Computed values

crystal, symmetry, system, theory, computed bandgap energy [eV], experiment
Sn₂SeTe, Pmmn, fixed Pb₂SeTe cell, DFT-HSE06, 0.29, -
RbNaIn2Si2, P4mm, -, GAM, 0.00, -
Fr2LuAgBr6, Fm-3m, -, OFR2, 3.15, -
zinc-blende BeS, F-43m, -2% uniaxial strain along [001], DFT-HSE06, 3.92, unstrained BeS (F-43m): band gap = 5.5 eV
CuNb₅, Cmmm, fixed V₅Cu cell, SG4, 0.00, -
Na₂TeCl₄I₂, I4/m, -, vdW-DF3-opt2, 1.19, -
nickel disilicide, Fm3̄m, +2.25% equibiaxial strain in (110), HISS, 0.00, -
W₃Ti₂, R3̄m, +3% equibiaxial strain in (0001), r2SCAN+rVV10, 0.00, -
tetragonal silicon disulfide, I4̄2d, +0.8% equibiaxial strain in (001), MS-PBEl, 3.92, -
LaFBr₂, P6₃/mmc, uniaxial strain ∥ [112̄0]: -1.5%, HSE06+D3, 5.11, -
ZnHgSTe, I2₁2₁2₁, uniaxial strain ∥ [001]: -0.75%, DD-r2SCANH, 1.28, -
SnGaIr₂Sr₂, P4mm, -, DFT-HSE06, 0.00, -